compound  symmetry  case  method  remark  result
Al9Mo4NiRu2  P4mm  at the lattice parameters of Ti4Ru2NiAl9  vdW-DF-C09  -  calculated band gap 0.00 eV
MgMnNb6  Pm-3  -0.8% axial strain in the [111] direction  r2SCAN+SOC  -  energy relative to the unstrained cell 0.264 meV/atom; uniaxial stress, positive in tension -0.618 GPa
BaO3Sn2  C2/c  under 0.5 GPa pressure  HSE  -  volume 20.7 Å³ per atom
FeIO6Rb  P312  -  r²SCAN  doubtful  hole mass (harmonic mean over directions) 3.610 m_e